{"formula": "ordered AlSb0.5As0.5", "sg": "P-4m2, no. 115", "case": "superlattice with 1/1 periodicity", "xc": "PET-MAD-S 1.6 (machine-learned potential)", "Voigt–Reuss–Hill shear modulus [GPa]": 33.33, "E_Hill [GPa]": 83.90, "νH": 0.259, "Vickers hardness HV from an empirical formula [GPa]": 5.032, "polycrystalline longitudinal sound velocity [km s⁻¹]": 5.072, "polycrystalline shear wave velocity [km s⁻¹]": 2.893}
{"formula": "potassium hexachlorotellurate (K2TeCl6)", "sg": "Fm-3m, no. 225", "xc": "r2SCAN meta-GGA", "harmonic mean of the directional hole effective masses [m₀]": 1.797}
{"formula": "LuZr", "sg": "P-3m1", "case": "2 + 2 superlattice", "xc": "DFT (PBE)", "mean atomic volume [Å^3/atom]": 25.9}
{"formula": "CdMnAsI", "sg": "P3m1, no. 156", "xc": "DFT (PBEsol)", "remark": "doubtful: it includes the strain energy of another functional's geometry", "formation enthalpy [eV/atom]": -0.08}